Q: What does HSEsol give for Ti2ZrVGe2 (No. 115) ((001) plane strained biaxially by -0.5%)?
A: The DOS near EF (about ±0.2 eV) is 0.631 states/eV per atom.

Task: estimate the SG4 result for TaIr2Cu (No. 123) (at the lattice parameters of TaCo2Cu).
Answer: DOS near EF (about ±0.2 eV) 0.135 states/eV per atom, Drude plasma energy ħω_p averaged over directions 4.067 eV, ωp (basal plane) 4.209 eV, unscreened plasma frequency along c 3.768 eV, direction-averaged ρλ 23.38 10⁻¹⁶ Ω m² and basal-plane ρλ 22.02 10⁻¹⁶ Ω m²

Q: What does WC give for ZrIn2Al (I4/mmm) (on the lattice of ZrIn2Ga)?
A: The DOS near EF (about ±0.2 eV) is 0.325 states/eV per atom and the mean Fermi velocity ⟨vF⟩ is 6.567 10⁵ m/s.

Task: estimate the rev-vdW-DF2 result for MgScPt (No. 63).
Answer: DOS near EF (about ±0.2 eV) 0.631 states/eV per atom

Q: What does r2SCAN+SOC give for Re2SSeTe2 (P3m1)?
A: The DOS near EF (about ±0.2 eV) is 0.606 states/eV per atom, the largest local magnetic moment (spin contribution) is 0.830 μB and the maximum absolute site-resolved orbital moment m_orb is 0.121 μB.

Task: estimate the GGA-PBEsol result for CaAg2GeSi (No. 107).
Answer: DOS near EF (about ±0.2 eV) 0.277 states/eV per atom, polycrystalline shear modulus in the Voigt-Reuss-Hill approximation 38.42 GPa, polycrystalline Young's modulus (Hill) 99.96 GPa, C11 135.3 GPa, C12 38.77 GPa and C13 65.89 GPa

Q: What does r2SCAN+rVV10 give for YAgNi (No. 74)?
A: The DOS near EF (about ±0.2 eV) is 0.622 states/eV per atom.

Task: estimate the DFT-LDA result for Hf5Si (No. 155) (at the lattice parameters of Ti5Si).
Answer: DOS near EF (about ±0.2 eV) 0.718 states/eV per atom

Q: What does HSE12s give for Zr2TiGa (No. 123) (at the lattice parameters of Zr2TiSn)?
A: The DOS near EF (about ±0.2 eV) is 0.828 states/eV per atom.

Q: What does MS-PBEl give for TaMoVCrC2 (No. 99) (uniaxial strain ε = +2% along [110])?
A: The DOS near EF (about ±0.2 eV) is 0.507 states/eV per atom, the E(ε) − E(0) is 7.752 meV/atom and the tension-positive uniaxial stress is 10.63 GPa.

Task: estimate the HSE12 result for Zr3SeTe5 (No. 156) ((0001) plane strained biaxially by -0.8%).
Answer: DOS near EF (about ±0.2 eV) 0.119 states/eV per atom

Task: estimate the r2SCAN+rVV10 result for orthorhombic CuTe ((001) plane strained biaxially by +1.5%) (remark: doubtful).
Answer: DOS near EF (about ±0.2 eV) 0.361 states/eV per atom and mean Fermi velocity ⟨vF⟩ 7.129 10⁵ m/s